Simulation summary

crystal, case, method, remark, result
(101) surface of α-cristobalite SiO2 with 4.9 Q³ silanols/nm², "band of the bend of OH bonded to Hf and Si (mixed with the bend of OH bonded to Hf; Hf-O stretch of OH bonded to Hf; the lower in wavenumber of 2 such; 2 modes per cell) at the reacting site before the step Hf-O-H* + SiMe3(NMe2) → Hf-O-SiMe3* + HNMe2 (earlier: HfCl4 binds at O-H and loses Cl as HCl, then H2O replaces the grafted group's Cl with OH, releasing HCl (three times)), cell covering 1.6 square nanometres", rev-vdW-DF2, "not checked against measurements; less sure, as it couples to atoms that were held", infrared intensity per cell for polarization perpendicular to the surface 18 km/mol
H-terminated Ge(111) (one H per surface Ge atom), "band of the rock of CH3 bonded to Si (the highest in wavenumber of 3 such; 3 modes per cell) at the reacting site after the step Ge-H* + SiMe3(NMe2) → Ge-SiMe3* + HNMe2, cell covering 1.2 square nanometres", DFT (PBEsol), not checked against measurements; the product may have lower forms, infrared intensity per cell for polarization perpendicular to the surface 74 km/mol
hydroxylated α-Al2O3(0001) slab bearing 15.3 bridging OH per square nanometer of surface, "band of the antisymmetric deformation of CH3 bonded to C (mixed with the scissor of CH2 bonded to C and Ru; C-C stretch of C bonded to three C and Ru; 6 modes per cell) at the reacting site after the step Ru(dmbd)(CO)3 → Ru(dmbd)(CO)2* + CO (dmbd = 2,3-dimethylbutadiene), cell covering 1.4 square nanometres", rev-vdW-DF2, not checked against measurements; the product may have lower forms, infrared intensity per cell for polarization perpendicular to the surface 13 km/mol
bare Ir(111) surface, "band of the Ir-F stretch of F bonded to Ir (one mode per cell) at the reacting site before the step F* + SiF3* → SiF4 (earlier: SiF4 dissociates at its bond to F), cell covering 1.0 square nanometres", DFT (PBEsol), not checked against measurements, infrared intensity per cell for polarization perpendicular to the surface 15 km/mol
(2×1) Si(001) with Cl termination everywhere else, "band of the Si-Cl stretch of Cl bonded to Si (one mode per cell) at the reacting site after the step SiHCl3(g) → SiHCl2* + Cl* (at the two atoms of one dimer (bare Si and bare Si)), cell covering 2.4 square nanometres", rev-vdW-DF2, not checked against measurements; the product may have lower forms, infrared intensity per cell for polarization perpendicular to the surface 0.6 km/mol
clean Si0.5Ge0.5(001)-2×1, "band of the Si-B stretch of BH2 bonded to Si (one mode per cell) at the reacting site after the step BH3(g) → BH2* + H* (at the two atoms of one dimer (bare Si and bare Si)), 2.5 nm² cell", rev-vdW-DF2, not checked against measurements; the product may have lower forms, infrared intensity per cell for polarization perpendicular to the surface 0.7 km/mol
"HfO2(-111) (monoclinic, hydroxylated, terminal OH 2.3/nm², bridging OH 2.3/nm²)", "band of the torsion of OH bonded to Hf (mixed with the Hf-O stretch of OH bonded to Hf; motion of the slab's own bonds; 3 modes per cell) at the reacting site before the step O-H* + HfI4 → O-HfI3* + HI, cell covering 1.3 square nanometres", DFT (PBEsol), "not checked against measurements; less sure, as it couples to atoms that were held; rough, from few k-points", in-plane infrared intensity Ix + Iy per cell 240 km/mol
amorphous Si3N4 with 4.3 NH2 and 4.3 NH per nm², "band of the antisymmetric Hf-Cl stretch of Cl bonded to Hf (mixed with the Hf-N stretch of NH2 bonded to Hf and Si; one mode per cell) at the reacting site after the step N-H* + HfCl4 → N-HfCl3* + HCl, 1.2 nm² cell", rev-vdW-DF2, "not checked against measurements; one small patch, and a learned potential made the glass; the product may have lower forms; less sure, as it couples to atoms that were held", infrared intensity per cell for polarization perpendicular to the surface 14 km/mol